First-principles data

* reaction IrF6* + H* → IrF5* + HF* on Si-terminated IrSi(011) (axes b < a < c) precovered with 10.2 H per nm², supercell area of 1.57 nm²: RPBE//rev-vdW-DF2 (remark: the barrier may be too low, as DFT didn't follow the whole path; DFT didn't follow the whole path; further bonds break past the saddle) transition-state energy relative to the separately adsorbed reactants 1.35 eV
* Cl-precovered Ir(111) (7.8 Cl per nm²) with adsorbed CH<sub>3</sub>, supercell area of 1.03 nm²: rev-vdW-DF2 (remark: the layer rearranges into a higher form than its reference, and a lower one may exist; the search may have missed a lower arrangement of the layer) shortest C–Ir bond length between adsorbate and surface 2.12 angstrom, C–H bond length in the adsorbate 1.10 angstrom
* single Ni adatom on clean TiC(100): rev-vdW-DF2 (remark: the same calculation in r2SCAN+rVV10 missed its lab check on metal adatoms; the program warned about an electronic state) adatom adsorption energy, E<sub>ads</sub> = E(slab+atom) − E(slab) − E(atom) -3.563 eV
* alpha-Al<sub>2</sub>O<sub>3</sub>, gold substituting for aluminum, charge +1, spin 1/2, about C1 symmetry, nucleus: O with 3 Al at 1.91 to 2.08 Å and 1 Au at 2.01 Å, 2.01 Å from the atom with the most spin: r²SCAN on HSE06 geometries ¹⁷O nuclear quadrupole coupling e²Qq/h -6.70 MHz, integrated spin magnetization in the atom's Voronoi volume 0.033 electrons